Crystal	Space group	System	Functional	Remark	WF [eV]	experimental value
CoCu3Al2	R-3m	(11-20) surface, 3.9 Å film	GGA-PBE	-	4.0	-
As2CdSn(11-20) slab	R-3m, No. 166	6.0 Å thin film	GGA-PBEsol	-	4.5	-
CrPdSb2	-	(10-10)-oriented film, approximately 7 Å thick, with Si on the outermost Sb sites	GGA-PBE	-	4.4	-
AgInY(110) slab	I4mm, No. 107	12.4 Å thin film	GGA-PBE	-	3.5	-
Mn2FeNi	P4/mmm	(110) surface, 4.0 Å film	r²SCAN	-	4.1	-
rutile O2V(001) slab	P42/mnm, No. 136	4.2 Å thin film	GGA-PBEsol	-	4.8	O2V (P21/c): work function = 4.81 eV
Ag3In(11-20) slab	P-6m2, No. 187	9.2 Å thin film	GGA-PBE	-	4.0	-
α-MnTe(10-10) slab	P63/mmc, No. 194	3.7 Å thin film	GGA-PBE	not the ground state	4.5	MnTe (P63/mmc): work function = 5.14 eV (film, UPS)